DFT results

beta-BaZn₂As₂ (No. 139) by r2SCAN => LSPR quality factor −ε′/ε″ (λ = 532 nm) 0.00, optical reflectance for 532 nm light 41 %, luminous transmittance in daylight (10 nm film) 40 %, ΔR between polarizations at 532 nm 5 points
BaHgSn (No. 194) by r2SCAN => LSPR quality factor −ε′/ε″ (λ = 532 nm) 0.03, optical reflectance for 532 nm light 42 %, luminous transmittance in daylight (10 nm film) 38 %, ΔR between polarizations at 532 nm 22 points
Y₃GaC (No. 221) by r2SCAN => LSPR quality factor −ε′/ε″ (λ = 532 nm) 0.00, optical reflectance for 532 nm light 45 %, luminous transmittance in daylight (10 nm film) 27 %, ΔR between polarizations at 532 nm 0 points